DFT results

When aqueous [Cu(NO2)(H2O)5]⁺ (octahedral, doublet, ligand bound by 1 N; ligand, in any protonation state: nitrite) is calculated with B3LYP-D4/C-PCM with 12 explicit outer waters, the mean copper–ligand nitrogen bond length is 2.065 Å, the average Cu–OH₂ bond length is 2.195 Å, the number of hydrogen bonds donated to outer-sphere water molecules is 8 and the number of hydrogen bonds accepted from outer-sphere water molecules is 5.
When ZrH2Cl2⁻(g) → ZrH2Cl⁻(g) + Cl(g) is calculated with ωB97M-V//ωB97X-D3(BJ) (remark: not checked against measurements; a ground state's spin is unsure), the ΔE_diss(0 K) is 5.58 eV.